Calculated properties

| compound | space group | method | formation energy [eV per atom] |
|---|---|---|---|
| VH₂ (vanadium dihydride) | I4/mmm, no. 139 | r2SCAN | -0.29 |
| CuBF₅ | P2₁2₁2₁, no. 19 | r²SCAN+U+rVV10 | -2.56 |
| In7Sb3Te6 | C2 | HSE06 | -0.36 |
| PdMgAs | F4̄3m, no. 216 | PBEsol | -0.56 |
| TaBeTe | Cmcm, no. 63 | r2SCAN | -0.31 |
| Nb₄CN₂ | P2/m, no. 10 | r2SCAN | -0.92 |
| CrGeO4 | Cmmm | r2SCAN | -1.97 |
| Rb₂Cs₄O | I4/mmm, no. 139 | r2SCAN | -0.48 |
| TcMoLaSrO₆ | Pc, no. 7 | r²SCAN+U | -2.74 |
| Tm₄S₃ | Pm3̄m, no. 221 | r2SCAN | -1.83 |
| HfInCuS₃ | Cmcm, no. 63 | r2SCAN | -1.11 |
| Ba3LaSn4O12 | Im-3m | r2SCAN | -2.47 |